the Cd primary knock-on atom in GaN strained by +2% was studied in VASP (LDA), where its minimum electron kinetic energy for displacement (E_min) equals 632 keV, its Frenkel pair energy equals 9.61 eV, its return barrier equals 0.0154 eV and its defect-pair relaxation volume equals 15.3 Å3.
Within r2SCAN+rVV10, CdI2 in R-3m, no. 166 is found to have a volumetric mass density of 5.65 g/cm^3, an energy relative to the most stable decomposition products of -80 meV per atom and a cohesive energy (E_coh) of 2.12 eV per atom. Experiment gives CdI2 (phase not stated) a cohesive energy of 126.4 kcal/mol (298 K). Experiment gives CdI2 (α (C6), P-3m1) a density of 5.67 g/cm³.
Within r2SCAN, MgNaH3 in R-3c, no. 167 is found to have a magnetic moment per atom of 0.00 Bohr magnetons per atom.
Within HSE06 defect energies in mass action, (Zn, Te)-codoped GaSe (10^18.05 and 10^20.7 cm⁻³, respectively) grown at 900 °C and an anion share of 0.8 (remark: in holes, at the solubility limit) is found to have a common logarithm of the doping limit per cubic centimetre of 16.30.
magnesium-doped CuGaO2 containing 15 mol% CuAlO2, with a dopant concentration of 10^16.6 cm⁻³, after growth in 10^−1 bar of hydrogen at 450 °C, copper share 1 and anion share 1 followed by annealing at 450 °C was studied in our DFT code (r2SCAN) (remark: hydrogen from H2 or its compound with the anion, whichever gives it the lower chemical potential), where its log₁₀(p/cm⁻³) equals 18.25, its acceptor level E_A equals 0.466 eV and its supersaturation in energy terms equals -0.881 eV.
Within r2SCAN with spin-orbit coupling, Pb2TlCl7 in C2/m, no. 12 is found to have a r2SCAN+SOC band gap of 2.19 eV.
Within r2SCAN+rVV10, vacancy-ordered double perovskite Cs2TeCl6 in Fm-3m is found to have a volumetric mass density of 3.60 g/cm^3, an energy relative to the most stable decomposition products of -107 meV per atom and a cohesive energy (E_coh) of 2.94 eV per atom. Experimentally, it has a density of 3.501 g/cm³ (K2PtCl6 type, 298 K, pycnometry in toluene).
GaP with Be impurities at 10^17.25 cm⁻³, grown at 1000 °C under conditions corresponding to 0.35 on a scale from anion-poor (0) to anion-rich (1) was studied in VASP (PBEsol), where its log₁₀(p/cm⁻³) equals 17.22, its log10 dopant solubility [cm^-3] equals 20.57 and its supersaturation in energy terms equals -1.35 eV.
The (001) surface plane of tetragonal CuI was studied in r2SCAN+D4, where its ionisation energy equals 4.84 eV. Experimentally, CuI (F-43m) has an ionisation energy of 5.2 eV.
Within r2SCAN, TaMgLi3O5 in P-1, no. 2 is found to have a volumetric mass density of 5.42 g/cm^3, an energy relative to the most stable decomposition products of 20 meV per atom and a cohesive energy (E_coh) of 5.60 eV per atom.
The (01-15) surface of YWN3 in R3c was studied in r2SCAN, where its E_surf equals 1.60 J/m².
Within our DFT code (PBEsol), Al2O3: α-Al2O3 with 1 Ga and 1 O added, and 1 Al removed, structure 7eda8c is found to have an energy referenced to the starting point of -0.38 eV.
Within VASP (PBE+U), 10-nm-thick Ca-doped Ga28In8N36 is found to have a level position in the gap, E_t − E_VBM of 0.5684 eV, a log10 of the Shockley–Read–Hall lifetime of -3.91 s and a decimal logarithm of the internal quantum efficiency at 10 amperes per square centimetre of 1.93 %.
Within r2SCAN, YPd2Ga3 in P6/mmm is found to have a volume of 17.3 Å^3/atom.
Within r2SCAN, a neutral Se monovacancy in CuKSe in P6_3/mmc, no. 194 is found to have a vacancy-induced Δμ_tot of 0.00 Bohr magnetons.
ZrSrTeO6 in P312, no. 149 was studied in r2SCAN+rVV10, where its computed energy gap equals 3.41 eV.